First-principles data

Crystal; Symmetry; System; Theory; Remark; Result
p(2×2) buckled-dimer reconstruction of clean Si(100); -; etch step Br2(g) → 2 Br (each on 1 Si) (Br2 breaking its Br-Br bond), A_cell = 1.18 nm²; r2SCAN+rVV10; not checked against measurements; reaction energy (from the separated reactants to the product) -4.96 eV
non-crystalline Ga-Zn oxide of metal composition Ga:Zn = 2:1; -; "Ga atom (bonded to 4 O; 3.80 Å from the defect) at an O vacancy holding one H (charge -1; as H on metal; the missing O was bonded to 2 Ga and 1 Zn; nearest metals Ga at 1.4 Å, Zn at 1.5 Å, Ga at 2.1 Å, Zn at 3.1 Å and Ga at 3.3 Å)"; HSE06 on r2SCAN geometries; "such values missed their lab check; a learned potential made the glass; metals trap two of the electrons, and in HSE06 such forms are almost never as stable as charge +1"; quadrupole coupling C_Q of ⁷¹Ga -8.8 MHz
anion dissociation (AlCl₂(OH)⁻ → AlCl(OH)⁻ + Cl, gas phase); -; -; ωB97M-V//ωB97X-D3(BJ); not checked against measurements; dissociation energy at 0 K 3.84 eV
a-InGaZnO (In:Ga:Zn = 4:1:1); -; "Ga atom (bonded to 4 O; 2.88 Å from the defect) at interstitial H (charge -1; as H on metal; nearest metals Zn at 1.8 Å, In at 1.8 Å, In at 2.8 Å, Ga at 2.9 Å and In at 3.0 Å)"; DFT-r2SCAN; "such values missed their lab check; a learned potential made the glass; usually not the lowest form at this charge"; "quadrupole coupling C_Q of ⁷¹Ga 14.6 MHz; field-gradient asymmetry η 0.84"
IrH adsorbed on the Al/Ir-terminated IrAl(110) surface; -; -; RPBE//rev-vdW-DF2; the same calculation in rev-vdW-DF2 missed its lab check; formation energy (against Ir(s) and H2(g)) 1.12 eV
Ca/Hf co-substituted wurtzite AlN with cation-site fractions of 16.7% Ca and 16.7% Hf; -; σ = 0, single SQS configuration, Al₃₂Ca₈Hf₈N₄₈; DFT (LDA); -; longitudinal sound speed along c at open circuit 7.17 km/s
clean W(110); -; "dicarbonyl(methylcyclopentadienyl)(nitrosyl)molybdenum adsorbed on a full inhibitor layer of acetic acid (bound by AcOH → C2H3O2* + ½ H2; 7.4 per nm²), lateral cell area 1.48 nm², under 10 Pa of gas"; transition-state theory on rev-vdW-DF2//r2SCAN+rVV10; "not checked against measurements; with estimated vibrations"; log10 of the equilibrium fractional coverage by the intact molecule, ignoring reactions (250 °C) -10.7
bcc Mo(110) / about 7 Å of melt-quenched MoO2 / bcc W(110) junction; -; the lowest in energy of 3 small samples, listed from the bottom up, strained by up to 0.3%, close-packed rows parallel; r2SCAN + Landauer transport; "this method missed its lab check on sharp joins of pure metals; a learned potential made the glass; the film has reacted with the leads"; "specific resistance 11.8 fΩ m²; mean electron reflection probability (incident from the lower Mo) 93.2 %; mean electron reflection probability (incident from the upper W) 90.4 %; Landauer conductance per area 0.07796 ×10¹⁵ S/m²"
amorphous In-Ga-Zn oxide (In:Ga:Zn = 5:1:6); -; Zn atom (bonded to 4 O at 1.91 to 2.07 Å), defect-free, quenched sample 2; HSE06 on r2SCAN geometries; "such values missed their lab check; a learned potential made the glass"; quadrupole coupling C_Q of ⁶⁷Zn 31.3 MHz
InGaZnO4; P2/m; Au on Ga's site, Ga and Zn ordered in rows, charge +1, spin 1/2, about Cs symmetry, nucleus: In with 6 O at 2.13 to 2.23 Å, 4.85 Å from the atom with the most spin, mean of 2 alike; DD-PBE0 on HSE06 geometries; the isotropic part lacks core polarization; "isotropic ¹¹⁵In hyperfine coupling a -4.47 MHz; axial ¹¹⁵In hyperfine coupling b (A∥ = a + 2b) 0.28 MHz"
Mo(110)-(2×1)-O (θ = 1/2, 3-fold hollow sites); -; "C atom (in C4H10Al; bonded to 3 H and C; one of 2 alike) of reacted AlEt3 (split into C4H10Al (on O) and C2H5 (on Mo)), coverage = 0.89/nm2"; r2SCAN ΔSCF on r2SCAN+rVV10 geometries; "its lab check passed, but had no case like this; other products may be lower"; core-level C 1s binding energy (from the Fermi level, calibrated to one measured line) 284.22 eV
clean (110)-oriented RuAl surface; -; "F atom (in F4W; bonded to W; one of 2 alike) of reacted WF6 (split into F4W (on Al and Ru) and 2 × F (on Al and Ru)), coverage = 1.00/nm2"; r2SCAN ΔSCF on r2SCAN+rVV10 geometries; "its lab check passed, but had no case like this; other products may be lower"; core-level F 1s binding energy (from the Fermi level, calibrated to one measured line) 684.67 eV
gas-phase dissociation TeMe(NHMe) → TeMe + NHMe; -; -; PBE0-D3(BJ)//ωB97X-D3(BJ); not checked against measurements; bond dissociation energy at 0 K 1.87 eV
1L-MoS₂ after S → Cl exchange of 5.7 S per nm²; -; removal of one surface atom as MoCl5(g), 1.40 nm² slab cell; rev-vdW-DF2//r2SCAN+rVV10; "not checked against measurements; a rebuilt layer, which a real surface needn't reach; an upper bound"; removal energy (at the easiest site found, with any ligands taken from the surface) 11.13 eV
wz-Al₀.₇₅Sc₀.₂₅N with Zr and compensating vacancies on 18.8% and 6.25% of the cation lattice sites, respectively; -; zero external stress, random alloy modelled by one Al₂₄Sc₁₂Zr₉N₄₈ SQS, no domain walls; DFT-r2SCAN; not checked against measurements; "elastic constant C11 265 GPa; elastic constant C12 159 GPa; elastic constant C13 129 GPa; elastic constant C33 152 GPa; elastic constant C44 114 GPa"
β-Ta2H; C222; r2SCAN structure, axes a < b < c; HSE06 + Boltzmann transport with a constant relaxation time; the same calculation in r2SCAN missed its lab check on Hall coefficients for a constant mean free path; "ordinary weak-field Hall coefficient at 295 K (negative if electron-like) (field along a) 1.66 ×10⁻¹⁰ m³/C; ordinary weak-field Hall coefficient at 295 K (negative if electron-like) (field along b) 0.832 ×10⁻¹⁰ m³/C; ordinary weak-field Hall coefficient at 295 K (negative if electron-like) (field along c) 0.222 ×10⁻¹⁰ m³/C; ordinary weak-field Hall coefficient at 295 K (negative if electron-like) (averaged over directions) 0.903 ×10⁻¹⁰ m³/C"
AlN(10-10) surface with every topmost Al capped by one NH₂ and every topmost N by one H; -; "Si atom (in ClH2Si; bonded to 2 H and Cl, and to 2 N of the surface) of the adsorbed product of the step N-H* + SiH2Cl2 → N-SiH2Cl* + HCl, coverage = 1.08/nm2"; r2SCAN+rVV10; the product may have lower forms; "shortest bond length Si-H 1.48 Å; longest bond length Si-H 1.49 Å; bond length Si-Cl 2.42 Å; shortest bond length Si-N (to the surface) 1.70 Å; longest bond length Si-N (to the surface) 2.00 Å; height above the adsorbate-free surface's top heavy atom 0.9 Å"
non-crystalline Ga-Zn oxide of metal composition Ga:Zn = 5:1; -; "O atom (bonded to 3 Ga; 3.70 Å from the defect) at an O vacancy holding two H (charge 0; as two H on metals; the missing O was bonded to 2 Ga and 2 Zn; nearest metals Zn at 1.8 Å, Ga at 2.0 Å, Ga at 2.1 Å, Zn at 2.3 Å and Ga at 3.3 Å)"; HSE06 on r2SCAN geometries; "such values missed their lab check; a learned potential made the glass; the sign means little, as η is near 1"; quadrupole coupling C_Q of ¹⁷O 5.92 MHz
the gas-phase dissociation PH2(tBu)⁺ → PH(tBu) + H⁺; -; -; ωB97M-V//ωB97X-D3(BJ); not checked against measurements; dissociation energy at 0 K 8.34 eV
Si0.5Ge0.5(100)-(2×1), with one H on each dimer atom, after adsorbing 4.9 HCl per nm²; -; removal of one surface atom as SiCl3(g), 1.23 nm² cell; rev-vdW-DF2//r2SCAN+rVV10; "not checked against measurements; a rebuilt layer, which a real surface needn't reach; an upper bound; one random arrangement of the alloy"; removal energy (at the easiest site found, with any ligands taken from the surface) 2.83 eV
amorphous In-Ga-Zn oxide (In:Ga:Zn = 3:1:2); -; "O atom (bonded to 2 In and 1 Ga; 2.77 Å from the defect) at an O vacancy holding one H (charge -1; as H on metal; the missing O was bonded to 3 In; nearest metals In at 1.5 Å, In at 2.2 Å, Ga at 2.5 Å, In at 2.7 Å and In at 3.5 Å)"; DFT-r2SCAN; "not checked against measurements; a learned potential made the glass; it may ionize in a larger cell; metals trap two of the electrons, and in HSE06 such forms are almost never as stable as charge +1; includes a lasting rearrangement of the glass; without the cell's charged background, about 0.2 eV higher per unit of positive charge; with the core hole its sign may differ"; "initial-state O 1s binding-energy shift (relative to its element's mean in the defect-free film) 0.03 eV; initial-state O 1s binding-energy shift (relative to the same atom without the defect) 0.09 eV"
khatyrkite (CuAl₂); -; Zr incorporated on the Cu sublattice; DFT-r2SCAN; not checked against measurements; "relaxation volume 20.3 Å³; slope of the formation energy with tensile biaxial strain in the (001) plane -4 meV/%; slope of the formation energy with tensile strain under uniaxial stress along [100] -1 meV/%"
gas-phase dissociative ionization e⁻ + AlBr3(thf) → AlBr3⁺ + THF + 2 e⁻; -; thf: tetrahydrofuran; ωB97M-V//ωB97X-D3(BJ); not checked against measurements; thermochemical threshold energy at 0 K 12.01 eV
cyclic C(C(CH₂)(CH₃))CHCHC(CH₃)CHCH adsorbed on Ru(0001); -; -; detailed balance with unit sticking on r2SCAN+rVV10//rev-vdW-DF2; the same calculation in rev-vdW-DF2 missed its lab check on binding energies; "log10 of the desorption rate constant in s⁻¹ (200 °C) -28.8; log10 of the desorption rate constant in s⁻¹ (300 °C) -20.2; log10 of the desorption rate constant in s⁻¹ (400 °C) -14.2"
SrNi₂Ge; P6₃/mmc; structure optimized with r2SCAN; DFT-HSE06; -; mean Fermi velocity 8.00 ×10⁵ m/s
ScPdZn; Cmcm; geometry optimized at the r²SCAN level, axis convention a < c < b; PBEsol + Boltzmann transport with a constant mean free path; not checked against measurements; "transverse orbital magnetoresistance Δρ/ρ (averaged over three axes, with field times mean free path at 100 T nm) 2.4 %; transverse orbital magnetoresistance Δρ/ρ (averaged over three axes, with field times mean free path at 1000 T nm) 44 %; longitudinal orbital magnetoresistance Δρ/ρ (averaged over three axes, with field times mean free path at 100 T nm) 1.1 %; longitudinal orbital magnetoresistance Δρ/ρ (averaged over three axes, with field times mean free path at 1000 T nm) 20 %"
alpha-quartz SiO₂; P3₂21; H in an interstitial position paired with C incorporated on the O sublattice, q = +1; DFT-r2SCAN; -; "Bader charge of Si (one atom 2.1 Å from the defect's centre) 3.16 e; Bader charge of Si (one atom 2.2 Å from the defect's centre) 3.16 e; Bader charge of O (mean over 2 atoms 2.7 Å from the defect's centre) -1.58 e; Bader charge of O (mean over 2 atoms 2.8 Å from the defect's centre) -1.60 e; Bader charge of O (one atom 2.9 Å from the defect's centre) -1.61 e; Bader charge of O (mean over 3 atoms 3.0 Å from the defect's centre) -1.60 e"
the gas-phase reaction Ru(EtCp)(dmpd) + H2 → Ru(dmpd)H + EtCpH; -; dmpd: 2,4-dimethylpentadienyl; ωB97M(2)//PBE0-D3(BJ); "not checked against measurements; far from the other functionals"; reaction enthalpy at 298 K 335.3 kJ/mol
cuprite Cu₂O; -; interstitial In diffusion, path: the lowest for long-range travel, charge +1; DFT-HSE06; not checked against measurements; migration barrier 0.62 eV
c-In₂O₃; -; interstitial Ru diffusion, path: the lowest for long-range travel, charge +2; DFT-HSE06; "a change of spin could lower the barrier; the supercell may bias an open shell's anisotropy; not checked against measurements"; "slope of the migration barrier with tensile biaxial strain in the (001) plane (minimum over orientations) -170 meV/%; slope of the migration barrier with tensile biaxial strain in the (001) plane (maximum over orientations) -59 meV/%; slope of the migration barrier with tensile strain under uniaxial stress along [110] (minimum over orientations) -96 meV/%; slope of the migration barrier with tensile strain under uniaxial stress along [110] (maximum over orientations) 28 meV/%"
dissociative electron attachment to gas-phase IrCl₂(OH) forming OH⁻ and IrCl₂; -; -; CCSD(T)//ωB97X-D3(BJ); "not checked against measurements; a ground state's spin is unsure"; thermochemical threshold energy at 0 K 0.83 eV
neutral Fe atom interacting with a neutral Ga atom in vacuum; -; state: lowest found, energy reference: free atoms; scalar-relativistic LDA; not checked against measurements; "interaction energy (0.6 Å apart) 673.3 eV; interaction energy (0.7 Å apart) 396.2 eV; interaction energy (0.8 Å apart) 241.3 eV; interaction energy (0.9 Å apart) 146.6 eV; interaction energy (1 Å apart) 89.03 eV; interaction energy (1.1 Å apart) 54.48 eV"